DFT results

SiC (space group P6$_{3}$mc), Ni_i at a pure-edge threading dislocation with b = 1/3⟨11-20⟩, 4H, Burgers vector b = 1/3⟨11-20⟩, dislocation line ∥ [0001], (1$\bar{1}$00) glide plane, most stable core found, one defect every 10.1 Å along the dislocation; r2SCAN (remark: not checked against measurements); transition level above the bulk valence band (0/-1, at the core): 1.29 eV; transition level above the bulk valence band (+1/0, in the bulk): 0.23 eV